Relaxed structures from a DFT study of these cases:
- an O vacancy with added F near the interface of amorphous Al2O3 on amorphous SiO2
- an O vacancy near the interface of amorphous Al2O3 on amorphous SiO2

They can include metastable forms and reference structures, such as a clean host or a free molecule. Learned potentials proposed many of the starting structures, and made any amorphous part.

A periodic cell (Al52O147Si35, charge -1, net moment 1 μB), relaxed in r2SCAN:
234
Lattice="11 0 0 0 11 0 0 0 24.3453" pbc="T T T"
Al 5.378 1.002 0.119
Al 2.492 2.912 0.129
Al 2.383 8.402 0.069
O 2.77 6.393 0.223
O 1.012 1.976 0.322
O 4.171 8.723 0.333
O 4.047 2.112 0.447
Si 8.809 5.226 0.433
O 2.367 10.31 0.611
Al 0.859 0.238 0.745
Al 10.477 2.817 0.846
Al 5.818 5.235 0.87
O 8.212 8.419 1.081
O 9.473 1.48 1.183
O 7.538 4.55 1.192
Al 9.918 7.793 1.263
O 9.574 6.088 1.632
Al 3.839 10.008 1.614
O 5.129 0.209 1.733
O 1.854 8.045 1.729
O 2.64 3.633 1.779
Al 2.382 6.373 1.992
Al 4.17 2.851 2.148
O 5.449 3.953 2.1
O 10.9 3.515 2.414
O 0.614 10.898 2.504
Al 8.502 1.221 2.557
O 10.532 8.578 2.635
Al 7.404 9.033 2.683
O 7.485 10.792 2.747
Al 5.399 6.735 2.823
O 1.156 5.521 2.896
O 5.784 8.446 2.859
Al 1.266 9.239 2.906
Al 7.081 4.102 2.996
Al 10.3 5.142 2.966
O 7.113 2.234 3.137
Al 1.517 3.689 3.182
O 3.062 9.907 3.192
Al 5.94 0.836 3.258
O 3.61 6.513 3.299
O 4.385 1.938 3.649
O 8.742 4.385 3.679
Al 0.304 0.901 3.924
O 1.649 2.004 3.913
O 9.577 1.332 3.973
O 6.317 5.562 3.995
O 8.358 8.355 4.014
O 10.163 6.263 4.32
Al 10.185 7.995 4.323
O 2.724 4.086 4.469
O 0.972 8.565 4.534
Al 3.854 10.313 4.695
O 5.548 10.821 4.691
Al 3.027 5.763 4.827
Al 3.142 2.349 4.993
Al 9.093 5.193 5.319
Al 9.367 2.362 5.399
O 10.853 3.264 5.431
O 0.231 10.907 5.459
O 2.984 0.543 5.634
O 3.543 8.828 5.632
Al 7.845 8.22 5.721
Al 6.194 5.931 5.768
O 4.376 5.722 5.902
O 7.999 6.406 6.036
Al 1.866 8.335 5.978
O 8.343 3.646 6.059
O 6.084 7.733 6.134
O 7.954 10.035 6.075
Al 6.49 0.03 6.226
O 1.967 6.599 6.152
O 9.806 8.356 6.16
Al 9.672 10.416 6.422
Al 1.573 0.152 6.59
O 9.448 1.224 6.741
O 6.524 1.66 6.654
O 3.508 2.966 6.711
O 10.268 5.462 6.713
Al 4.719 8.521 6.884
Al 10.949 3.913 7.021
O 6.087 4.602 7.073
Al 7.092 3.167 7.167
Al 4.321 4.55 7.305
O 5.6 9.984 7.27
O 1.66 9.514 7.363
Al 9.756 6.902 7.571
O 1.238 1.447 7.719
O 1.509 4.231 7.698
Al 1.802 5.944 7.842
Al 2.48 2.804 8.248
O 10.095 10.469 8.177
Al 10.47 1.302 8.321
O 10.103 3.098 8.383
O 3.496 5.866 8.378
O 0.412 6.953 8.456
O 8.74 8.107 8.527
O 3.979 8.742 8.526
O 8.683 5.68 8.76
O 7.346 3.278 8.981
O 4.23 3.615 9.008
Al 2.407 9.374 9.009
Al 5.689 9.598 9.003
Al 8.915 9.699 9.222
O 7.302 10.382 9.337
Al 8.962 4.038 9.35
Al 7.722 6.989 9.417
O 6.197 7.909 9.643
O 5.03 0.106 9.721
Al 5.815 3.644 9.845
O 1.898 2.725 9.945
O 2.399 10.845 9.974
Al 3.684 5.317 10.147
O 10.8 1.024 10.179
O 1.708 5.448 10.207
Al 0.639 6.875 10.225
O 1.867 8.199 10.305
O 5.596 5.279 10.425
Al 6.643 0.636 10.518
Al 1.55 1.232 10.804
O 9.499 9.855 10.838
O 8.264 1.214 10.95
O 9.762 4.148 10.904
O 5.888 2.395 11.119
O 3.977 6.857 11.139
Al 3.994 10.813 11.106
Si 9.626 0.402 11.21
O 7.762 6.738 11.155
Al 5.835 6.958 11.237
O 10.305 7.246 11.209
Al 1.477 3.95 11.285
Si 2.897 7.969 11.623
O 3.29 4.14 11.696
O 3.651 9.314 11.889
O 5.787 10.898 11.948
O 3.075 0.988 12.054
O 0.914 2.35 12.195
O 7.565 3.975 12.248
Si 9.035 7.065 12.162
Si 9.148 4.28 12.398
Si 6.41 2.95 12.609
O 0.88 4.92 12.647
O 10.163 0.603 12.726
O 1.968 7.361 12.78
O 5.996 7.748 12.811
O 9.236 5.74 13.066
O 8.566 8.24 13.166
Si 10.759 1.996 13.316
O 5.284 3.852 13.346
Si 3.679 4.015 13.287
O 9.696 3.177 13.413
Si 6.067 0.231 13.506
O 6.83 1.678 13.523
Si 1.625 5.97 13.582
Si 3.215 1.096 13.687
Si 7.067 8.401 13.817
O 3.084 2.677 14.012
O 3.063 5.305 14.056
O 6.869 10.006 14.138
O 4.623 0.487 14.188
O 2.089 0.186 14.394
O 0.687 6.404 14.802
O 0.148 1.756 14.858
O 7.031 7.72 15.286
Si 1.061 0.634 15.566
O 0.216 10.404 16.134
Si 0.001 6.525 16.238
O 9.813 5.447 16.483
O 10.369 8.003 16.452
O 1.91 1.297 16.746
Si 6.862 7.835 16.883
O 1.148 6.274 17.335
O 5.411 7.239 17.28
O 7.065 9.418 17.331
Si 10.688 9.366 17.255
O 8.157 1.19 17.6
O 7.826 6.751 17.601
O 1.73 3.717 17.651
Si 8.863 5.536 17.803
O 3.184 8.244 17.879
O 8.218 4.027 17.981
O 9.431 9.971 18.042
Si 1.919 2.184 18.076
Si 7.955 10.594 18.084
Si 1.86 5.197 18.287
O 3.423 5.635 18.319
Si 4.212 7.065 18.319
O 0.737 9.064 18.424
Si 8.037 2.523 18.598
O 3.34 1.975 18.827
O 9.765 6.074 19.047
Si 2.232 8.969 18.958
O 0.788 1.624 19.114
O 6.548 2.305 19.231
O 2.774 10.45 19.191
O 7.302 10.784 19.566
O 1.09 5.142 19.72
O 9.09 2.399 19.845
Si 3.379 0.751 19.897
O 4.693 7.268 19.864
Si 6.378 0.985 20.181
O 4.877 0.449 20.286
Si 10.669 5.669 20.337
O 2.301 8.082 20.31
Si 0.828 1.408 20.74
O 2.389 1.141 21.138
O 9.648 4.661 21.092
Si 3.633 7.54 21.083
Si 9.659 3.076 21.225
O 10.859 0.244 21.258
O 0.237 2.735 21.424
O 0.058 6.701 21.484
O 6.726 1.41 21.666
O 3.364 6.224 21.957
O 4.252 8.708 22.001
O 10.118 8.963 21.95
O 8.838 2.568 22.506
Si 10.12 10.479 22.494
Si 0.126 7.866 22.588
O 8.596 10.98 22.729
Si 7.794 1.382 22.866
O 1.625 8.363 22.881
O 2.495 4.106 23.267
Si 5.03 9.15 23.324
Si 3.416 5.418 23.366
O 6.372 8.278 23.425
O 5.168 10.72 23.352
O 4.932 5.043 23.747
O 8.071 6.295 23.787
Si 7.881 7.938 23.819
O 10.87 10.521 23.899
O 10.567 7.49 24.06
O 6.965 1.623 24.216
O 9.887 4.181 24.276

A periodic cell (Al52O147Si35, charge -2), relaxed in r2SCAN:
234
Lattice="11 0 0 0 11 0 0 0 24.3453" pbc="T T T"
Al 2.406 8.341 0.035
Al 5.414 0.838 0.135
O 2.531 6.367 0.102
Si 7.174 7.064 0.118
Al 2.657 2.884 0.156
Si 9.13 5.002 0.275
O 4.256 8.508 0.256
O 1.233 1.904 0.441
O 4.248 2.135 0.46
O 2.548 10.182 0.638
Al 1.078 0.151 0.728
Al 10.65 2.728 0.827
O 8.083 4.043 0.995
Al 5.379 5.598 0.979
O 9.613 1.394 1.125
Al 9.84 7.681 1.209
O 8.062 8.092 1.214
O 9.736 5.939 1.531
O 5.143 0.093 1.744
O 1.985 8.014 1.75
Al 4.038 9.679 1.73
O 2.841 3.667 1.789
O 5.71 4.11 2.014
Al 2.536 6.339 2.014
Al 4.421 2.949 2.12
Al 8.597 1.039 2.442
O 10.972 3.433 2.431
O 0.67 10.825 2.477
Al 7.394 3.817 2.562
O 10.505 8.492 2.58
O 5.541 8.581 2.702
Al 7.31 8.912 2.683
O 7.533 10.654 2.704
O 7.19 2.076 2.944
Al 10.388 5.09 2.934
O 1.223 5.46 2.852
Al 1.288 9.159 2.894
Al 1.626 3.671 3.133
Al 5.009 6.892 3.089
Al 5.986 0.741 3.201
O 3.075 9.862 3.239
O 4.532 2.02 3.629
O 8.711 4.373 3.628
O 3.325 6.792 3.677
Al 0.369 0.888 3.862
O 9.611 1.279 3.915
O 1.74 1.98 3.874
O 8.263 8.318 4.047
O 6.152 6.041 4.084
O 10.138 6.227 4.275
Al 10.135 7.967 4.275
O 2.753 4.092 4.502
O 0.911 8.546 4.537
Al 3.853 10.306 4.713
O 5.563 10.794 4.679
Al 3.214 2.36 4.97
Al 2.913 5.757 5.008
Al 9.387 2.333 5.336
Al 9.021 5.197 5.263
O 10.884 3.209 5.416
O 0.26 10.92 5.439
O 3.028 0.57 5.646
O 3.517 8.853 5.697
Al 6.118 6.019 5.827
Al 7.826 8.224 5.772
O 8.348 3.618 6.008
O 4.306 5.752 6.034
Al 1.827 8.334 5.974
O 7.985 6.411 6.073
O 9.775 8.358 6.139
O 7.934 10.043 6.108
Al 6.472 0.04 6.233
O 1.883 6.617 6.289
O 6.092 7.774 6.348
Al 9.677 10.408 6.391
Al 1.592 0.17 6.569
O 6.508 1.674 6.641
O 9.446 1.215 6.702
O 3.513 2.97 6.74
O 10.218 5.441 6.678
Al 10.927 3.912 6.98
Al 4.675 8.566 6.955
Al 7.092 3.179 7.131
O 6.084 4.612 7.078
O 5.531 10.061 7.301
Al 4.319 4.548 7.367
O 1.638 9.533 7.371
Al 9.689 6.871 7.543
O 1.231 1.44 7.722
O 1.478 4.231 7.699
Al 1.757 5.935 7.968
Al 2.444 2.8 8.229
O 10.073 10.473 8.161
Al 10.451 1.302 8.284
O 10.086 3.099 8.364
O 3.469 5.862 8.458
O 0.317 6.935 8.495
O 8.693 8.113 8.512
O 3.956 8.779 8.595
O 8.64 5.688 8.769
O 7.342 3.274 8.97
O 4.242 3.624 9.047
Al 2.365 9.396 9.018
Al 5.664 9.637 9.025
Al 8.884 9.709 9.195
Al 8.951 4.043 9.33
O 7.279 10.411 9.347
Al 7.683 7.007 9.421
O 6.171 7.946 9.687
O 5.008 0.141 9.754
O 1.884 2.741 9.941
Al 5.832 3.66 9.851
O 2.368 10.857 9.997
O 10.773 1.04 10.164
Al 3.693 5.309 10.184
O 1.649 5.464 10.197
Al 0.582 6.898 10.245
O 1.836 8.203 10.309
Al 6.621 0.657 10.54
O 5.6 5.292 10.458
Al 1.518 1.25 10.794
O 9.477 9.865 10.813
O 9.721 4.164 10.901
O 8.241 1.225 10.979
O 5.879 2.414 11.135
Al 3.961 10.825 11.121
Si 9.607 0.408 11.196
O 7.745 6.762 11.166
O 3.957 6.857 11.174
Al 1.44 3.967 11.272
Al 5.819 6.982 11.263
O 10.288 7.282 11.263
Si 2.87 7.975 11.626
O 3.251 4.159 11.706
O 3.624 9.32 11.898
O 5.767 10.911 11.973
O 3.051 1.004 12.069
O 0.886 2.369 12.183
Si 9.005 7.087 12.184
O 7.529 4 12.279
Si 9.116 4.296 12.398
Si 6.378 2.969 12.628
O 0.843 4.935 12.638
O 10.159 0.603 12.711
O 1.936 7.375 12.786
O 5.984 7.757 12.849
O 9.203 5.752 13.078
O 8.548 8.272 13.178
Si 10.733 2.004 13.303
Si 3.636 4.029 13.3
O 9.667 3.182 13.4
O 5.241 3.865 13.358
Si 6.039 0.248 13.528
O 6.796 1.7 13.549
Si 1.578 5.984 13.581
Si 3.185 1.109 13.7
Si 7.058 8.421 13.845
O 3.044 2.69 14.024
O 3.011 5.315 14.067
O 4.593 0.505 14.209
O 6.839 10.024 14.169
O 2.061 0.198 14.406
O 0.12 1.771 14.846
O 0.622 6.417 14.788
O 7.077 7.739 15.31
Si 1.022 0.649 15.569
O 0.167 10.42 16.12
Si 10.953 6.547 16.234
O 10.319 8.024 16.447
O 9.779 5.461 16.505
O 1.855 1.311 16.756
Si 6.878 7.85 16.906
O 5.412 7.257 17.235
O 1.121 6.317 17.31
Si 10.673 9.378 17.256
O 7.077 9.431 17.36
O 1.712 3.757 17.582
O 7.814 6.759 17.649
O 8.158 1.206 17.652
Si 8.86 5.548 17.852
O 3.213 8.291 17.854
O 8.224 4.036 18.044
Si 1.902 2.239 18.061
O 9.438 9.986 18.075
Si 7.961 10.606 18.129
Si 1.851 5.229 18.234
O 3.414 5.651 18.2
Si 4.209 7.073 18.269
O 0.76 9.063 18.38
Si 8.04 2.531 18.667
O 3.34 2.023 18.779
Si 2.254 9.013 18.932
O 0.774 1.758 19.13
O 9.786 6.097 19.067
O 2.743 10.519 19.136
O 6.556 2.311 19.304
O 7.305 10.782 19.604
O 1.123 5.169 19.686
O 4.681 7.187 19.814
Si 3.379 0.801 19.857
O 9.085 2.395 19.912
O 4.866 0.457 20.247
Si 6.377 0.974 20.235
Si 10.718 5.699 20.349
O 2.35 8.136 20.278
Si 0.829 1.397 20.733
Si 3.638 7.487 21.049
O 10.987 0.09 21.091
O 2.411 1.213 21.1
O 9.743 4.655 21.092
Si 9.627 3.088 21.304
O 0.104 6.739 21.482
O 0.142 2.58 21.573
O 6.688 1.338 21.739
O 3.24 6.155 21.85
O 4.41 8.549 21.964
O 10.08 8.957 22.027
Si 10.245 10.501 22.434
O 8.648 2.753 22.532
O 8.784 0.147 22.642
Si 0.171 7.905 22.608
O 1.688 8.422 22.804
Si 7.813 1.403 22.901
O 2.476 3.992 23.22
Si 3.238 5.403 23.299
Si 5.178 8.974 23.307
O 6.591 8.179 23.403
O 5.261 10.555 23.356
O 8.375 6.159 23.733
O 4.749 5.139 23.78
O 0.09 10.633 23.772
O 10.354 4.103 24.114
O 10.72 7.589 24.113
O 7.023 1.443 24.286

A periodic cell (Al52O147Si35, charge -1, net moment 1 μB), relaxed in r2SCAN:
234
Lattice="11 0 0 0 11 0 0 0 24.3453" pbc="T T T"
Al 2.379 8.359 0.048
Al 5.351 0.972 0.132
Si 7.154 7.348 0.069
Al 2.527 2.922 0.163
O 2.738 6.372 0.213
O 4.217 8.66 0.3
O 1.08 1.958 0.396
Si 8.925 5.197 0.371
O 4.099 2.161 0.505
O 2.392 10.254 0.608
Al 0.913 0.209 0.736
Al 5.904 5.334 0.773
Al 10.527 2.782 0.862
O 7.598 4.578 1.127
O 9.478 1.481 1.178
Al 9.845 7.766 1.207
O 8.096 8.275 1.193
O 9.651 6.035 1.608
Al 3.852 9.928 1.612
O 5.124 0.152 1.732
O 2.675 3.715 1.792
O 1.937 8.029 1.756
Al 2.371 6.335 1.995
O 5.475 4.136 2.09
Al 4.232 2.97 2.155
O 10.923 3.507 2.424
Al 8.496 1.215 2.537
O 0.612 10.867 2.49
O 10.513 8.533 2.595
Al 7.388 9.025 2.737
O 7.48 10.786 2.766
Al 7.124 4.117 2.944
O 5.762 8.413 2.891
Al 1.253 9.204 2.883
O 7.091 2.249 3.05
Al 10.323 5.135 2.979
O 1.168 5.514 2.963
Al 5.349 6.721 2.981
Al 5.924 0.838 3.232
Al 1.531 3.675 3.196
O 3.063 9.894 3.193
O 3.593 6.475 3.331
O 4.426 2.002 3.627
O 8.751 4.375 3.672
Al 0.308 0.886 3.9
O 1.666 1.98 3.893
O 9.574 1.33 3.959
O 6.355 5.591 4.016
O 8.346 8.359 4.057
O 10.139 6.261 4.323
Al 10.17 7.992 4.301
O 2.723 4.061 4.494
O 0.955 8.55 4.521
Al 3.852 10.288 4.689
O 5.538 10.829 4.678
Al 2.991 5.739 4.86
Al 3.161 2.332 4.986
Al 9.091 5.188 5.324
Al 9.381 2.354 5.392
O 10.867 3.258 5.423
O 0.234 10.903 5.447
O 2.995 0.534 5.623
O 3.535 8.806 5.63
Al 6.205 5.926 5.803
Al 7.858 8.218 5.765
O 4.38 5.701 5.894
O 8.347 3.636 6.049
Al 1.847 8.325 5.971
O 8.008 6.4 6.071
O 7.95 10.034 6.099
Al 6.481 0.025 6.219
O 1.96 6.59 6.172
O 6.083 7.724 6.157
O 9.813 8.355 6.164
Al 9.677 10.41 6.42
Al 1.578 0.149 6.576
O 6.526 1.656 6.642
O 9.458 1.219 6.735
O 3.524 2.944 6.714
O 10.274 5.449 6.714
Al 4.707 8.513 6.89
Al 10.963 3.904 7.015
O 6.093 4.592 7.083
Al 7.102 3.156 7.165
Al 4.325 4.533 7.307
O 5.581 9.985 7.262
O 1.659 9.511 7.355
Al 9.756 6.888 7.573
O 1.245 1.438 7.711
O 1.525 4.22 7.691
Al 1.806 5.933 7.873
Al 2.489 2.788 8.246
O 10.097 10.464 8.174
Al 10.478 1.294 8.318
O 10.113 3.092 8.377
O 3.511 5.859 8.377
O 0.407 6.947 8.461
O 8.73 8.1 8.516
O 3.974 8.737 8.53
O 8.688 5.674 8.765
O 7.356 3.268 8.978
O 4.237 3.607 9.01
Al 2.401 9.371 9.008
Al 5.684 9.595 8.999
Al 8.909 9.694 9.212
Al 8.972 4.03 9.348
O 7.297 10.379 9.327
Al 7.72 6.983 9.417
O 6.195 7.907 9.643
O 5.027 0.102 9.722
Al 5.824 3.638 9.843
O 1.901 2.715 9.942
O 2.397 10.839 9.976
Al 3.696 5.308 10.147
O 10.802 1.017 10.174
O 1.711 5.441 10.185
Al 0.638 6.87 10.229
O 1.869 8.192 10.304
O 5.604 5.274 10.423
Al 6.642 0.63 10.516
Al 1.55 1.224 10.807
O 9.496 9.847 10.827
O 8.264 1.207 10.943
O 9.77 4.139 10.901
O 5.891 2.389 11.116
O 3.979 6.847 11.141
Al 3.994 10.806 11.11
Si 9.626 0.393 11.202
O 7.762 6.734 11.154
Al 5.838 6.955 11.241
O 10.305 7.242 11.209
Al 1.477 3.943 11.275
Si 2.9 7.961 11.623
O 3.289 4.136 11.69
O 3.655 9.304 11.888
O 5.789 10.893 11.947
O 3.07 0.975 12.061
O 0.914 2.344 12.193
O 7.569 3.966 12.239
Si 9.035 7.06 12.162
Si 9.152 4.272 12.395
Si 6.412 2.945 12.605
O 0.878 4.922 12.628
O 10.164 0.593 12.717
O 1.966 7.357 12.777
O 6.003 7.74 12.818
O 9.235 5.733 13.062
O 8.572 8.24 13.16
Si 10.758 1.985 13.313
O 5.285 3.85 13.337
Si 3.679 4.011 13.283
O 9.698 3.169 13.41
Si 6.071 0.225 13.506
O 6.833 1.674 13.52
Si 1.619 5.964 13.576
Si 3.217 1.091 13.694
Si 7.077 8.395 13.821
O 3.086 2.674 14.009
O 3.056 5.299 14.05
O 6.872 10 14.139
O 4.628 0.483 14.189
O 2.098 0.187 14.417
O 0.671 6.388 14.793
O 0.138 1.736 14.854
O 7.065 7.712 15.288
Si 1.054 0.627 15.579
O 0.225 10.383 16.14
Si 10.991 6.518 16.233
O 10.349 7.993 16.438
O 9.817 5.431 16.499
O 1.872 1.307 16.769
Si 6.888 7.826 16.886
O 1.149 6.289 17.323
O 5.43 7.231 17.258
Si 10.692 9.343 17.257
O 7.088 9.409 17.331
O 8.167 1.183 17.617
O 1.697 3.731 17.643
O 7.843 6.744 17.619
Si 8.875 5.525 17.828
O 3.221 8.255 17.875
O 8.22 4.02 18.007
Si 1.885 2.205 18.093
O 9.449 9.965 18.056
Si 7.97 10.584 18.096
Si 1.867 5.211 18.267
O 3.434 5.627 18.257
Si 4.231 7.051 18.295
O 0.746 8.999 18.41
Si 8.034 2.513 18.619
O 3.311 1.998 18.833
Si 2.246 8.966 18.944
O 0.754 1.675 19.145
O 9.786 6.06 19.066
O 2.714 10.478 19.144
O 6.545 2.286 19.248
O 7.306 10.767 19.572
O 1.138 5.177 19.723
O 4.711 7.201 19.843
Si 3.354 0.751 19.876
O 9.082 2.393 19.869
O 4.855 0.405 20.217
Si 6.357 0.952 20.177
O 2.357 8.099 20.303
Si 10.716 5.688 20.353
Si 0.799 1.334 20.751
O 2.376 1.127 21.131
O 9.751 4.642 21.111
Si 3.67 7.511 21.069
O 10.913 0.064 21.164
Si 9.623 3.068 21.26
O 0.089 6.731 21.496
O 0.137 2.56 21.557
O 6.646 1.343 21.683
O 3.347 6.201 21.943
O 4.383 8.622 21.983
O 10.016 8.906 22.109
O 8.648 2.709 22.484
Si 10.131 10.465 22.475
Si 0.16 7.877 22.631
O 8.66 0.095 22.668
O 1.678 8.409 22.819
Si 7.75 1.411 22.852
O 2.47 4.075 23.262
Si 5.096 9.157 23.308
O 5.044 10.737 23.339
Si 3.374 5.399 23.352
O 6.581 8.511 23.422
O 8.373 6.388 23.737
O 4.876 5.021 23.774
O 10.915 10.595 23.854
O 6.944 1.575 24.229
O 9.983 4.123 24.242
O 10.802 7.527 24.166

A periodic cell (Al52O147Si35, charge +2), relaxed in HSE06:
234
Lattice="11 0 0 0 11 0 0 0 24.3453" pbc="T T T"
Al 5.229 1.046 0.128
O 4.35 8.824 0.13
Al 2.474 3.061 0.196
Al 6.189 3.937 0.219
Si 8.958 5.395 0.329
O 1.009 2.103 0.368
O 4.015 2.213 0.508
O 3.35 6.164 0.512
O 2.548 10.564 0.461
Al 1.044 0.369 0.771
Al 10.506 2.982 0.878
O 8.475 8.623 0.89
O 7.654 4.628 0.955
O 9.295 1.81 1.114
Al 10.097 7.823 1.282
O 2.101 8.185 1.55
O 5.271 0.256 1.72
O 9.518 6.203 1.665
Al 4.442 9.674 1.778
O 2.661 3.705 1.864
O 5.585 3.893 1.876
Al 2.569 6.511 2.014
Al 4.181 2.957 2.202
O 10.963 3.673 2.441
O 5.834 8.559 2.432
O 0.86 0.002 2.52
Al 7.567 9.171 2.467
Al 8.555 1.359 2.565
O 10.747 8.664 2.579
O 7.581 10.894 2.699
Al 7.101 4.211 2.898
O 1.251 5.71 2.872
Al 1.496 9.299 2.853
Al 10.31 5.251 2.97
O 3.302 9.87 3.124
O 7.159 2.332 3.167
Al 5.985 0.945 3.293
Al 1.573 3.901 3.259
O 3.707 6.769 3.458
O 8.701 4.548 3.614
Al 5.447 7.21 3.569
O 4.45 2.062 3.681
O 8.407 8.286 3.693
Al 0.435 0.988 3.921
O 9.712 1.441 3.887
O 6.215 5.58 3.854
O 1.667 2.225 4.026
Al 10.368 8.051 4.24
O 10.223 6.319 4.352
O 2.881 4.298 4.513
O 1.156 8.55 4.456
O 5.558 10.847 4.649
Al 3.864 10.38 4.71
Al 3.184 2.463 5.026
Al 3.083 5.966 4.987
O 6.038 7.834 5.176
Al 9.383 2.438 5.323
Al 9.131 5.221 5.329
O 10.732 3.543 5.361
Al 7.952 8.277 5.418
O 0.33 10.947 5.381
O 3.01 0.625 5.606
O 3.519 8.894 5.598
Al 6.262 5.859 5.659
O 7.979 10.081 5.804
O 9.83 8.582 5.861
O 8.249 3.638 5.966
O 7.915 6.477 5.961
Al 1.856 8.4 6.021
O 4.492 6.247 6.122
Al 6.488 10.877 6.225
O 1.989 6.668 6.304
Al 9.693 10.441 6.256
Al 1.604 0.194 6.577
O 9.514 1.26 6.597
Al 4.719 8.179 6.642
O 6.483 1.49 6.746
O 3.458 3.057 6.716
O 5.972 4.459 6.79
O 10.181 5.508 6.784
Al 10.903 3.952 7.037
Al 7.036 3.057 7.096
O 5.835 9.492 7.117
Al 4.334 4.505 7.438
O 1.647 9.573 7.364
O 1.22 1.49 7.669
O 1.454 4.242 7.726
Al 9.777 6.695 7.935
Al 1.819 5.923 8.028
O 10.011 10.479 8.039
Al 10.448 1.277 8.255
Al 2.431 2.807 8.264
O 10.033 3.069 8.33
O 3.963 8.617 8.335
O 3.525 5.761 8.464
O 8.746 8.02 8.5
O 0.408 6.893 8.615
O 7.274 3.289 8.893
O 8.643 5.61 8.873
Al 5.648 9.385 8.898
O 4.266 3.495 8.992
Al 2.472 9.335 8.972
Al 8.9 9.659 9.11
O 7.255 10.225 9.235
Al 8.902 3.925 9.386
Al 7.71 6.97 9.488
O 6.148 7.762 9.629
O 5.004 10.887 9.66
Al 5.804 3.548 9.881
O 1.891 2.676 9.951
O 2.421 10.794 9.953
O 10.81 0.966 10.09
O 1.73 5.4 10.221
Al 3.689 5.251 10.257
O 1.942 8.159 10.281
Al 6.622 0.466 10.434
Al 0.698 6.852 10.406
O 5.571 5.177 10.473
O 8.249 1.12 10.737
O 9.509 9.79 10.71
Al 1.546 1.16 10.795
O 9.757 4.046 10.899
Si 9.613 0.336 11.087
O 5.871 2.272 11.092
Al 3.997 10.739 11.113
O 7.74 6.699 11.2
O 3.996 6.799 11.19
Al 1.456 3.866 11.306
Al 5.837 6.861 11.294
O 10.273 7.187 11.251
Si 2.922 7.926 11.635
O 3.272 4.068 11.705
O 3.648 9.264 11.945
O 5.785 10.819 11.905
O 3.033 0.885 12.079
O 0.878 2.257 12.178
O 7.549 3.865 12.165
Si 9.017 6.989 12.217
Si 9.125 4.182 12.388
O 10.087 0.531 12.615
Si 6.399 2.848 12.577
O 0.85 4.846 12.642
O 1.887 7.256 12.665
O 5.99 7.662 12.85
O 9.196 5.633 13.068
O 8.56 8.159 13.218
Si 10.702 1.879 13.275
O 5.281 3.759 13.317
Si 3.677 3.948 13.298
O 9.664 3.079 13.4
Si 6.07 0.155 13.47
O 6.857 1.586 13.473
Si 1.598 5.901 13.568
Si 3.209 1.033 13.714
Si 7.054 8.329 13.848
O 3.069 2.62 14.008
O 3.045 5.255 14.03
O 6.856 9.935 14.118
O 4.64 0.443 14.152
O 2.147 0.168 14.554
O 0.057 1.573 14.805
O 0.667 6.397 14.768
O 7.018 7.67 15.32
Si 1.028 0.606 15.639
Si 0.018 6.482 16.228
O 0.28 10.352 16.286
O 9.807 5.433 16.475
O 10.434 7.957 16.547
O 1.7 1.445 16.828
Si 6.859 7.791 16.91
O 1.188 6.134 17.264
O 5.415 7.171 17.306
Si 10.718 9.309 17.375
O 7.078 9.373 17.35
O 7.84 6.732 17.644
O 8.21 1.144 17.671
Si 8.848 5.491 17.778
O 8.177 3.995 17.908
O 3.132 8.025 17.946
O 1.361 3.67 18.111
O 9.429 9.898 18.144
Si 7.954 10.542 18.115
Si 1.647 2.105 18.273
O 3.446 5.443 18.274
Si 4.222 6.884 18.317
Si 1.845 5.186 18.362
Si 8.012 2.523 18.576
O 0.748 8.99 18.58
O 3.068 1.953 19.029
Si 2.286 8.886 18.996
O 2.913 10.359 19.033
O 9.732 5.933 19.084
O 0.562 1.304 19.235
O 6.508 2.288 19.171
O 7.195 10.753 19.555
O 1.234 5.576 19.829
Si 3.262 0.632 19.935
O 9.035 2.559 19.871
O 4.72 7.052 19.87
Si 6.294 0.989 20.122
Si 10.726 5.829 20.342
O 4.781 0.547 20.376
O 2.454 8.167 20.442
Si 0.615 1.006 20.838
Si 3.801 7.551 21.102
O 2.179 0.704 21.178
Si 9.676 3.129 21.244
O 10.091 4.662 21.245
O 10.785 7.098 21.381
O 10.656 10.81 21.457
O 6.755 1.424 21.583
O 0.028 2.303 21.599
O 4.546 8.788 21.856
O 3.525 6.435 22.219
O 8.629 2.923 22.48
Si 0.103 7.864 22.732
Si 7.667 1.692 22.832
O 9.488 8.879 22.784
O 1.487 8.625 22.897
Si 9.907 10.569 22.873
O 8.51 0.328 23.099
O 6.77 8.609 23.212
Si 5.284 9.278 23.168
O 2.652 4.189 23.295
O 5.411 10.847 23.297
O 5.23 4.846 23.506
Si 3.704 5.404 23.465
O 8.365 6.531 23.631
Si 8.197 8.136 23.673
O 6.619 2.188 24.053
O 10.073 4.364 24.247
O 10.83 7.261 24.176
O 10.817 10.59 24.164
Al 2.492 8.903 24.293
